Calculated properties

We ran harmonic transition-state theory on RPBE//rev-vdW-DF2 on the breakup of a C6 chain into CCCCC and atomic carbon (all adsorbed) on the (211) face of iridium (chain-C6: a chain of bare carbon atoms) (remark: a much lower path may exist) and found that its log10 k_fwd (s⁻¹) at 200 °C is 5.1, its log10 k_fwd (s⁻¹) at 300 °C is 6.7, its log10 k_fwd (s⁻¹) at 400 °C is 7.8 and its log10 of the reverse rate coefficient in s⁻¹ per surface site at 300 °C, for unit coverages of the reacting species is -1.6.

When gaseous thiophene⁺ (doublet, cation of: thiophene) is calculated with ωB97X-D3(BJ), the r(C–H) is 1.082 Å, the r_min(C–C bond) is 1.370 Å, the longest C–C bond is 1.420 Å and the r(C–S) is 1.705 Å.

We ran r²SCAN on Mg at the (11-21)[1-100] symmetric tilt grain boundary in hcp Ru (one solute atom per 0.84 nm²) (remark: this method missed its lab check) and found that its impurity segregation energy from substitutional solution in bulk ruthenium, energetically most favourable site (negative if bound) is -0.61 eV.

When the gas-phase abstraction Ru(EtCp)(dmpd) + CH3 → Ru(cyclo[C(CH2CH2)CHCHCHCH])(dmpd) + CH4 (dmpd: 2,4-dimethylpentadienyl) is calculated with transition-state theory with Eckart tunneling on r2SCAN-D4//ωB97X-D3(BJ) (remark: not checked against measurements), the base-10 logarithm of the limiting high-pressure rate constant k_∞ in cm³ molecule⁻¹ s⁻¹ at 100 °C is -19.1, the base-10 logarithm of the limiting high-pressure rate constant k_∞ in cm³ molecule⁻¹ s⁻¹ at 200 °C is -17.9, the base-10 logarithm of the limiting high-pressure rate constant k_∞ in cm³ molecule⁻¹ s⁻¹ at 300 °C is -17.1 and the base-10 logarithm of the limiting high-pressure rate constant k_∞ in cm³ molecule⁻¹ s⁻¹ at 400 °C is -16.5.

When the isolated neutral Si–Sb diatomic system (lowest-energy electronic solution found, vs. two non-interacting atoms) is calculated with scalar-relativistic ωB97M-V (remark: not checked against measurements), the interaction energy at a separation of 0.7 Å is 484.4 eV, the interaction energy at a separation of 0.8 Å is 294.4 eV, the interaction energy at a separation of 0.9 Å is 182.4 eV, the interaction energy at a separation of 1 Å is 116.7 eV, the interaction energy at a separation of 1.1 Å is 76.80 eV and the interaction energy at a separation of 1.2 Å is 51.39 eV.

When the acid dissociation [ZnF(H₂O)₅]⁺(aq) ⇌ [ZnF(OH)(H₂O)₃](aq) + H₂O + H⁺(aq) is calculated with DLPNO-CCSD(T)/CBS//B3LYP-D4 plus ωB97M-V/SMD solvation with no outer waters and a literature proton hydration energy (remark: the same calculation in ωB97M-V/SMD missed its lab check; the method's mean absolute error on like measurements is 4.4 log units), the −log₁₀ K_a (T = 25 °C) is 7.9.

We ran ωB97M-V/SMD//B3LYP-D4 on aqueous-phase oxidation of the germanium–hydrogen bond in GeF₃-H by peroxyacetic acid (3 additional explicit water molecules, 1 M etchant, stepwise oxidation) (remark: this method missed its lab check; no saddle was found, so a constrained structure stands in for it; in ωB97M-V/SMD it lies below a neighboring minimum, so is no barrier from that side) and found that its relative Gibbs energy of TS1 (Ge-O bond forming and H transfer, 25 °C, separated reactants taken as zero) is 33.1 kJ/mol.

We ran LAK on r2SCAN geometries on an In atom (bonded to 5 O; 2.67 Å from the defect) at interstitial H (charge +1; as a hydroxyl; nearest metals Zn at 2.5 Å, In at 2.7 Å, In at 2.7 Å, In at 2.7 Å and Zn at 2.9 Å) in a-InGaZnO (In:Ga:Zn = 2:1:3) (remark: such values missed their lab check, which had only other elements; a learned potential made the glass; includes a lasting rearrangement of the glass) and found that its ¹¹⁵In C_Q is -289 MHz.

We ran r2SCAN+rVV10 on the etch step (*Si)2(*SiF)GeF + HF(g) → (*Si)2GeF2 + *SiHF (HF breaking the Ge-Si dimer bond; Ge in place of the reacting Si atom) on Si(100)-(2×1):F with one F on each dimer atom (1.18 nm² surface cell) and found that its r(Ge-F) at the TS, bond formed is 2.09 Å, its r(Si-H) at the TS, bond formed is 2.11 Å, its r(F-H) at the TS, bond broken is 1.01 Å, its r(Ge-Si) at the TS, bond broken is 3.14 Å and its lower bound for the TS imaginary mode (magnitude) is 226 cm^-1.

When one Ne atom in amorphous TiO2 (at one cell's lowest site, centred 2.39 Å from the nearest atom of the undisturbed glass, closest contact Ne to O 2.51 Å, at rest) is calculated with r2SCAN+rVV10 (remark: a learned potential made the glass), the Bader atomic charge Q(Ne) is -0.04 e, the greatest distance moved by any atom of the glass is 0.13 Å and the deformation energy of the glass is 0.06 eV.

We ran RPBE on r2SCAN+rVV10 geometries on Ir single atom on pristine GaSe monolayer, free-standing (remark: not checked against measurements; may not be converged; assumes that the spin changes freely) and found that its trans-sheet penetration energy barrier measured from the deepest adsorption or binding site is 3.58 eV.

We ran RPBE ΔSCF on r2SCAN+rVV10 geometries on an O atom (in C8H10O2Ru; bonded to C, and to 2 Mo of the surface) of reacted tricarbonyl(2,3-dimethylbutadiene)ruthenium (split into C8H10O2Ru (on Mo and O) and CO (on Mo)) on Mo(110)-(2×1)-O (θ = 1/2, 3-fold hollow sites) (adsorbate coverage of 0.89 per nm²) (remark: its lab check passed, but had no case like this; other products may be lower) and found that its oxygen 1s electron binding energy below the Fermi level after calibration against a single experimental peak is 531.65 eV.

We ran r2SCAN+rVV10 on tin-doped wurtzite ZnO (4.17% of the cation sites) with 4.17% compensating cation vacancies (0 GPa, Zn₄₄Sn₂O₄₈ quasirandom supercell, single configuration) and found that its average Born effective charge of Zn perpendicular to the c axis is 2.09 e, its Z*_33(Zn), mean, with axis 3 along c is 2.13 e, its average Born effective charge of Sn perpendicular to the c axis is 3.33 e, its Z*_33(Sn), mean, with axis 3 along c is 4.15 e, its average Born effective charge of O perpendicular to the c axis is -2.06 e and its Z*_33(O), mean, with axis 3 along c is -2.12 e.

When an O atom (bonded to 3 In and 1 Ga; 3.50 Å from the defect) at an O vacancy (charge +2; the missing O was bonded to 2 In and 2 Zn; nearest metals Zn at 2.2 Å, Zn at 2.4 Å, In at 2.5 Å, In at 2.7 Å and Ga at 2.9 Å) in a-InGaZnO (In:Ga:Zn = 2:1:1) is calculated with r²SCAN (remark: not checked against measurements; a learned potential made the glass; includes a lasting rearrangement of the glass; without the cell's charged background, about 0.2 eV higher per unit of positive charge; with the core hole its sign may differ), the O 1s binding energy shift without final-state effects, relative to the O average in the defect-free film is -0.06 eV and the O 1s binding energy shift without final-state effects, relative to the same atom in the absence of the defect is 0.09 eV.

We ran LAK on r2SCAN geometries on an O atom (bonded to 3 In and 1 Ga at 2.05 to 2.30 Å) in a-InGaZnO (In:Ga:Zn = 4:1:1) (melt-quench model no. 4, without defects) (remark: such values missed their lab check; a learned potential made the glass) and found that its C_Q(¹⁷O) is 2.20 MHz.

We ran LDA on r2SCAN+rVV10 geometries on a free-standing (101) film of 8 cation layers cut from polar orthorhombic (Pca21) HfO2 (polar axis c, with 4 H2O taken up on each face and 1 × (H⁺ taken off on the positive face and H⁺ added on the negative face) per 36 Å² cell) (remark: not checked against measurements; some molecules are loosely bound and turn easily; sensitive to the arrangement of H) and found that its vacuum level difference between the polar faces (positive minus negative) is 1.42 eV.

We ran a mean-field microkinetic model on RPBE//rev-vdW-DF2 (worse than guessing on published processes) on thermal ALD of NiSi on Ni/Si-terminated NiSi(111) from Ni(CH2CHCH2)2, then Si2Cl6, then H2 (doses: 10 Pa for 2 s then 100 Pa for 10 s then 100 Pa for 10 s, with 5 s purges) (remark: this model missed its lab check; growth from the precursor alone may be false; the model has no sink for the precursor's carbon, so any that stays limits growth; no growth of NiSi; that may be false, as this functional puts deposition too far uphill) and found that its net areal density of Ni atoms added per cycle at 100 °C is 0.00 atoms/nm² and its net areal density of Si atoms added per cycle at 100 °C is 0.00 atoms/nm².

We ran r²SCAN on diffusion of the Si self-interstitial along the coincidence interface of tetragonal MoSi2(110) with Ti-terminated TiN(111) (matched at 4:9 surface cells, rotated by 0.1°, TiN strained by 0.9% and 0.6%) (remark: this method missed its lab check; an idealized interface; may depend on the cell's width) and found that its activation energy for migration along [1̄11] is 1.17 eV, its E_a for in-plane migration perpendicular to [1̄11] is 1.17 eV, its migration barrier along the easiest direction, referenced to bulk is 0.75 eV and its migration barrier in the easiest direction minus the bulk's, plus the segregation energy is -1.63 eV.

We ran r²SCAN on Mo on Ta's site in amorphous Ta36Si14N50 (mean over sites) (remark: not checked against measurements; a learned potential made the glass; only 1 site gave a value) and found that its site-substitution energy against elemental bulk Mo and Ta is 0.67 eV.

When an O atom (bonded to 2 In and 2 Zn; 3.77 Å from the defect) at interstitial H (charge -1; as a hydroxyl; nearest metals Zn at 2.3 Å, Zn at 2.3 Å, Zn at 2.5 Å, In at 2.6 Å and Ga at 2.7 Å) in a-InGaZnO (In:Ga:Zn = 5:1:6) is calculated with r²SCAN (remark: such values missed their lab check; a learned potential made the glass; it may ionize in a larger cell; metals trap two of the electrons, and in HSE06 such forms are almost never as stable as charge +1; includes a lasting rearrangement of the glass; the sign means little, as η is near 1), the C_Q(¹⁷O) is 0.92 MHz and the EFG asymmetry parameter η is 0.99.

When a Ga atom (bonded to 4 O; 3.79 Å from the defect) at an O vacancy (charge 0; the missing O was bonded to 3 Ga; nearest metals Ga at 1.4 Å, Ga at 1.5 Å, Ga at 2.3 Å, Ga at 3.2 Å and Ga at 3.6 Å) in a-Ga₂O₃ is calculated with LAK on r2SCAN geometries (remark: such values missed their lab check; a learned potential made the glass), the ⁷¹Ga C_Q is 18.6 MHz.

When the gas-phase reaction AsH2(NEt2) → AsH + HNEt2 is calculated with transition-state theory on r2SCAN-D4//PBE0-D3(BJ) (remark: not checked against measurements; the products need a change of spin), the common logarithm of the unimolecular rate coefficient in the high-pressure limit (s⁻¹), 200 °C is -4.4, the common logarithm of the unimolecular rate coefficient in the high-pressure limit (s⁻¹), 300 °C is -1.3 and the common logarithm of the unimolecular rate coefficient in the high-pressure limit (s⁻¹), 400 °C is 0.9.

When layered hexagonal Al₀.₇₅Sc₀.₂₅N, held flat, with Zr substituted on 12.5% of cation sites and 4.17% of cation sites left vacant for charge compensation (0 GPa, Al₂₈Sc₁₂Zr₆N₄₈ quasirandom supercell, single configuration) is calculated with LDA (remark: not checked against measurements), the energy difference from the wurtzite phase, E − E_wurtzite is 36.0 meV per formula unit.

We ran r2SCAN+rVV10 on the reaction O-H* + Ru(tmm)(CO)3 → O-Ru(CO)3(tmm·H)* (Ru(tmm)(CO)3 = tricarbonyl(trimethylenemethane)ruthenium) at a full inhibitor layer of aniline (bound by aniline + OH* → C6H6N* + H2O; 3.8 per nm²), less one molecule per cell, on native-oxide model for ruthenium consisting of a disordered RuO₂ layer on Ru(0001) with 3.8 OH per square nanometre (1.57 nm² supercell) (remark: not checked against measurements; one patch of a glass that a learned potential made; other bonds change too) and found that its reaction energy from the separated reactants to the adsorbed products is -0.41 eV.

When an In atom (bonded to 5 O and 1 H; to 5 O without the defect; 1.83 Å from the defect) at interstitial H (charge -1; as H on metal; nearest metals In at 1.8 Å, In at 1.8 Å, In at 3.2 Å, In at 3.3 Å and In at 3.5 Å) in amorphous In-Ga-Zn oxide (In:Ga:Zn = 10:1:1) is calculated with r²SCAN (remark: not checked against measurements; a learned potential made the glass; usually not the lowest form at this charge; includes a lasting rearrangement of the glass; without the cell's charged background, about 0.2 eV higher per unit of positive charge; with the core hole its sign may differ), the In 1s binding energy shift without final-state effects, relative to the In average in the defect-free film is -0.30 eV and the In 1s binding energy shift without final-state effects, relative to the same atom in the absence of the defect is -0.35 eV.

We ran r2SCAN + T-matrix and Boltzmann transport on Sn on Si's site in 4H-SiC (P63mc) (4H polytype, hexagonal (h) Si site, neutral, 1e20 defects/cm³, 300 K, relaxation-time approximation) (remark: this method missed its lab check) and found that its ν at 50% cumulative κ_L is 2.6 THz and its cutoff phonon mean free path for 50% accumulation of κ_lat is 950 nm.

When N_O with added H near the a-HfO₂/a-InGaZn₄O₇ interface (z = 2.7 Å into amorphous InGaZn₄O₇, with z = 0 at interface 1) is calculated with HISS (remark: one site in one model; includes a wider rearrangement of the stack; the passivant doesn't stay bonded at the defect; not checked against measurements), the E_b(H) at E_F = E_V of a-InGaZn₄O₇ (vs. free H atom, E_b > 0 means bound) is 6.03 eV and the binding energy of H relative to a free H atom (positive if bound), Fermi level at midgap of amorphous InGaZn₄O₇ is 4.33 eV.

When a surface Ga atom (bonded to 3 O, and to O of the adsorbate; 1.1 Å below the adsorbate-free surface's top heavy atom) beside the adsorbed product of the step O-GaEt2* + H2O → O-GaEt(OH)* + C2H6 (earlier: GaEt3 binds at O-H and loses Et as C2H6) on amorphous InGaZnO4 with 6.9 OH per nm² (coverage 0.86 per nm²) is calculated with PBEsol ΔSCF on r2SCAN+rVV10 geometries (remark: its lab check passed, but had no case like this; one small patch, and a learned potential made the glass; the surface is metastable, as it has a lower form; the product may have lower forms), the ΔE_B(Ga 2p3/2) relative to the substrate line is 0.79 eV.

When the gas-phase reaction PH2(NiPr2) → PH + HNiPr2 is calculated with transition-state theory on PBE0-D3(BJ) (remark: not checked against measurements; the products need a change of spin), the common logarithm of the unimolecular rate coefficient in the high-pressure limit (s⁻¹), 200 °C is -9.8, the common logarithm of the unimolecular rate coefficient in the high-pressure limit (s⁻¹), 300 °C is -5.7 and the common logarithm of the unimolecular rate coefficient in the high-pressure limit (s⁻¹), 400 °C is -2.8.

When F loss from CHF₂CF₂CHF₂⁺ to give CHF₂CF₂CHF⁺ in the gas phase (parent molecule: 1,1,2,2,3,3-hexafluoropropane) is calculated with ωB97M-V//ωB97X-D3(BJ) (remark: not checked against measurements), the D(0 K) is 2.67 eV.

We ran r²SCAN on Cl on O's site in amorphous In-Ga-Zn oxide (In:Ga:Zn = 1:3:2) (at an O site originally bonded to Ga at 1.85 Å, In at 2.06 Å, In at 2.12 Å, Zn at 2.47 Å, Fermi level at the conduction band minimum, against ½Cl2 and ½O2) (remark: a learned potential made the glass; not checked against measurements; one site in one model) and found that its defect formation energy E^f[X^q] for q = +1 is 2.32 eV.

We ran r2SCAN+rVV10 on the reaction O-H* + Hf(NMe2)4 → O-Hf(NMe2)3* + HNMe2 (Hf(NMe2)4 = tetrakis(dimethylamido)hafnium) at a full inhibitor layer of acetic acid (bound by AcOH + OH* → C2H3O2* + H2O; 3.4 per nm²) on amorphous SiO₂ with 4.1×10¹⁴ OH/cm² (1.45 nm² supercell) (remark: not checked against measurements; one patch of a glass that a learned potential made; the slab has a lower form) and found that its reaction energy from the separated reactants to the adsorbed products is -1.34 eV and its energy of the separated products relative to the separated reactants is -1.09 eV.